First-principles data

formula & symmetry & system & method & remark & net magnetic moment of the simulation cell (spin only) [μ_B] & highest spin magnetic moment among all atomic sites [μ_B] \\
\hline
monoclinic GeKLaSe₄ & P2₁ & neutral germanium-on-selenium antisite (GeSe) (site 1 of 4), 28 atoms per supercell & GGA-PBEsol & - & 2 & 0.501 \\
Be2Zn3S3Se2 & R3m & neutral Zn vacancy (next to 3 S and 1 Se), 70-atom cell & r²SCAN & doubtful: the moment doesn't fit the electron count, so bands are partly filled on this k-mesh & 1 & 0.084 \\